Relaxed structures from a DFT study of RuO4 adsorbed on hydroxylated bixbyite In2O3(111), with 3.4 bridging OH per nm²

They can include metastable forms and reference structures, such as a clean host or a free molecule. Learned potentials proposed many of the starting structures, and made any amorphous part.

A slab (H12In48O82Ru), relaxed in r2SCAN+rVV10 with the first 49 atoms held:
143
Lattice="14.3236 0 0 -7.1618 12.4046 0 0 0 28" pbc="T T F"
H 4.276 0.312 5.001
H 11.913 3.546 5
H 5.291 8.563 5
H 0.086 6.326 5.257
H -1.729 9.163 5.256
H 1.632 9.319 5.257
O 4.125 0.157 5.938
O 12.12 3.493 5.937
O 5.232 8.755 5.94
O -0.043 6.332 6.211
O 1.694 9.202 6.211
O -1.659 9.272 6.21
O 3.449 5.996 6.622
O -3.696 6.417 6.621
O 0.241 12.394 6.621
O 8.838 3.029 6.812
O 5.363 3.233 6.812
O 7.277 6.14 6.812
O 10.528 0.131 6.859
O 2.008 3.218 6.858
O 8.942 9.053 6.859
In -1.904 5.331 7.169
In 3.492 8.091 7.17
In -1.595 11.385 7.169
In 3.666 1.933 7.328
In 7.031 1.986 7.265
In 10.812 2.209 7.328
In 9.084 5.096 7.264
In 5.364 5.319 7.264
In 7 8.26 7.328
In -0.003 8.269 7.389
In 1.7 5.216 7.525
In -3.497 8.32 7.525
In 1.79 11.269 7.525
In 0.347 2.245 7.673
In -5.394 10.978 7.673
In 5.04 11.583 7.672
O 1.87 0.644 7.817
O 12.826 1.298 7.816
O 6.782 10.46 7.818
O -0.257 4.351 8.133
O 3.517 10.007 8.134
O -3.268 10.448 8.133
O 5.279 0.783 8.196
O 11.002 4.181 8.196
O 5.197 7.437 8.195
O -1.653 7.294 8.305
O 1.667 7.327 8.305
O -0.021 10.185 8.306
O 7.314 2.251 9.325
O 5.447 4.95 9.329
O 8.719 5.214 9.328
O 10.549 1.842 9.521
O 3.479 2.343 9.521
O 7.444 8.217 9.527
O 1.947 4.887 9.689
O -3.908 8.277 9.688
O 1.958 11.64 9.693
O 0.292 2.022 9.845
O -5.561 11.138 9.846
O 5.256 11.642 9.85
In 2.057 0.871 10.162
In 5.412 1.284 10.203
In 12.534 1.347 10.162
In 10.5 4.051 10.205
In 5.562 7.072 10.208
In 6.885 10.185 10.165
In 0 4.142 10.31
In -3.582 10.331 10.31
In 3.568 10.332 10.322
In 7.161 4.135 10.364
In 8.757 1.199 10.458
In 3.82 4.215 10.458
In 1.793 6.928 10.458
In 8.903 6.989 10.463
In -2.055 7.392 10.457
In 0.26 10.492 10.457
O -0.284 6.257 10.779
O 1.891 9.023 10.789
O -1.611 9.528 10.769
O -1.935 3.39 10.938
O -3.267 12.383 10.944
O 5.19 9.037 10.962
O 6.873 0.059 11.125
O 10.843 5.933 11.133
O 3.769 6.426 11.152
O 5.599 3.042 11.37
O 8.886 3.328 11.374
O 6.997 6.034 11.373
O 12.646 0.943 12.296
O 1.652 0.977 12.305
O 7.191 10.487 12.307
O 9.136 0.84 12.456
O 0.265 3.944 12.475
O 3.323 4.048 12.456
O 9.024 7.485 12.466
O -3.882 10.197 12.486
O 3.596 10.638 12.517
O 1.511 6.978 12.814
O -1.853 7.622 12.807
O 0.347 10.228 12.769
In -0.333 6.029 12.962
In 2.071 9.096 12.978
In -1.772 9.688 12.955
In -1.694 3.057 13.099
In 5.38 9.444 13.111
In -3.673 12.337 13.108
In 0.001 0.008 13.202
In 7.324 0.008 13.323
In 3.489 6.006 13.332
In 10.659 6.345 13.328
In 8.965 2.95 13.447
In 5.236 3.146 13.444
In 7.285 6.281 13.444
In 10.837 0.182 13.462
In 1.883 2.912 13.454
In 8.757 9.297 13.466
O -1.998 5.056 13.773
O 3.809 8.126 13.815
O -1.789 11.612 13.776
O 7.055 2.118 13.883
O 8.961 5.047 13.887
O 5.47 5.22 13.872
O 3.676 1.829 14.039
O 10.894 2.274 14.029
O 6.91 8.297 14.029
O 0.021 1.941 14.391
O -5.496 11.405 14.398
O 5.479 11.511 14.372
O 2.101 4.747 14.668
O -4.106 8.127 14.694
O 1.922 11.945 14.689
H -0.118 1.946 15.344
O 1.888 8.903 15.33
H 5.507 11.294 15.311
H -5.423 11.521 15.351
H 2.328 4.721 15.602
H -4.201 8 15.642
H 1.851 11.994 15.646
O 4.67 9.378 15.946
O 3.686 6.707 15.952
Ru 3.327 8.357 16.11
O 2.901 8.514 17.74
